r²SCAN+DMFT at 600 K with a fixed double counting, paramagnetic predicts that LuFe4Si2 (Pnnm) (double counting: fixed, bands: r2scan, kelvin: 600) has a gap in the paramagnetic DMFT spectral function of 0.0 eV, a maximum persistent local magnetic moment along one axis in the paramagnetic state (DMFT) of 1.08 μ_B and a largest instantaneous local magnetic moment along one axis from DMFT of 2.01 μ_B.
r2SCAN predicts that BiPtRhIrO₆ (Cccm) has a bulk modulus K of 221 GPa.
optB86b-vdW gives K3Cu3P2 (R-3m) an enthalpy of formation of -0.4 eV atom⁻¹.
HSEsol gives Th₃Ni₃Bi₄ intermetallic (I-43d) a calculated minimum direct band gap of 1.22 eV, a calculated band gap including spin-orbit coupling of 0.79 eV and a density ρ of 12.57 g/cm³.
r²SCAN+rVV10 predicts that Ag₂CuSbO₄ (P2/c) (non-spin-polarized) has a density ρ of 7.17 g/cm³, a crystal binding energy relative to isolated atoms of 3.92 eV atom⁻¹ and a density of states at the Fermi level of 0.08 per eV per atom.
r²SCAN+rVV10 predicts that BiSbSe3 (P21/m) has a shear elastic modulus of 13 GPa and a modulus of elasticity of 33 GPa.
B3LYP predicts that CsRb₄GeO₃(NH)(NH₂) (P-1) has a net spin moment of 0.0 Bohr magnetons per atom.
r²SCAN+rVV10 gives AlCO4 (Pm) a calculated minimum direct band gap of 3.11 eV.
r2SCAN gives FeRuIrAl intermetallic (P4mm) a shear elastic modulus of 129 GPa and a modulus of elasticity of 330 GPa.
In experiments on SiS2 (Ibam), the density is 2020 kg/m³ (298 K) and the cohesive energy is 4.21 eV per atom (heats of formation). r²SCAN+rVV10 predicts that SiS₂ (P2₁/c) has a density ρ of 2.23 g/cm³ and a crystal binding energy relative to isolated atoms of 4.41 eV atom⁻¹.
r²SCAN+rVV10 predicts that platinum indium sulfide (PtInS₄) (P2/m) has an enthalpy of formation of -0.4 eV atom⁻¹.
r²SCAN+U predicts that Cr(BF₄)F₂ (C2/m) has a calculated band gap of 3.4 eV.
r2SCAN gives NiPt intermetallic (Pmma) (non-spin-polarized) a cell volume per atom of 13 Å³/atom.
r2SCAN predicts that lithium rhenium oxide (LiReO₄) (P1) has a net spin moment of 0.0 Bohr magnetons per atom.
r2SCAN predicts that beryllium nickel oxide (Be₄NiO₅) (R3m) (remark: the magnetic order is undecided) has a net spin moment of 0.2 Bohr magnetons per atom.
DD-r²SCANH with spin-orbit coupling gives CuHgSbSe₃ (Cc) a calculated band gap of 1.1 eV.